1. amorphous SiO2 with 4.1 OH/nm², band of the symmetric Si-O stretch of O bonded to two Si (mixed with the Si-C stretch of CH2 bonded to C and Si; the lower in wavenumber of 2 such; one mode per cell) at the reacting site after the step O-H* + O-Si(nPr)Cl2* → (O)2Si(nPr)Cl* + HCl (earlier: Si(nPr)Cl3 binds at O-H and loses Cl as HCl), slab model with a cell area of 1.5 nm²: r²SCAN+rVV10 (remark: such values missed their lab check in r2SCAN+rVV10; one small patch, and a learned potential made the glass; the product may have lower forms; less sure, as it couples to atoms that were held) harmonic frequency ω 702 cm⁻¹, ω_harm (D in place of H) 645 cm⁻¹
2. β-Si3N4(0001) with surface densities of 6.0 nm⁻² for NH2 and 6.0 nm⁻² for NH, band of the Hf-N stretch of NH2 bonded to Hf (the lower in wavenumber of 2 such; one mode per cell) at the reacting site before the step N-HfCl(NH2)2* + NH3 → N-Hf(NH2)3* + HCl (earlier: HfCl4 binds at N-H and loses Cl as HCl, then NH3 replaces the grafted group's Cl with NH2, releasing HCl (twice)), slab model with a cell area of 1.5 nm²: rev-vdW-DF2 (remark: such values missed their lab check in r2SCAN+rVV10; less sure, as it couples to atoms that were held) harmonic frequency ω 471 cm⁻¹
3. clean Ru(0001) surface, band of the skeletal bend at CH bonded to two C and Ru (mixed with the bend of CH bonded to two C and Ru; the highest in wavenumber of 4 such; 2 modes per cell) at the reacting site after the step RuCp2 → C10H9Ru* + H* (RuCp2 dissociates at a C-H bond of a ring), slab model with a cell area of 1.0 nm²: rev-vdW-DF2 (remark: such values missed their lab check in r2SCAN+rVV10; the product may have lower forms) intensity-weighted centroid of the harmonic frequencies 815 cm⁻¹
4. hydroxylated monoclinic HfO2(001), with 7.6 bridging OH per nm², band of the Mo-O stretch of O bonded to Hf and Mo (one mode per cell) at the reacting site before the step O-H* + O-MoO2Cl* → (O)2MoO2* + HCl (earlier: MoO2Cl2 binds at O-H and loses Cl as HCl), 1.1 nm² cell: DFT (PBEsol) (remark: such values missed their lab check in r2SCAN+rVV10) harmonic frequency ω 863 cm⁻¹
5. OH-functionalized 4H-SiC(0001) with one group per top-layer Si atom, band of the Si-O stretch of OH bonded to Si (the higher in wavenumber of 2 such; one mode per cell) at the reacting site before the step O-H* + MoO2Cl2 → O-MoO2Cl* + HCl, slab model with a cell area of 1.0 nm²: DFT (PBEsol) (remark: an idealized termination) harmonic frequency ω 899 cm⁻¹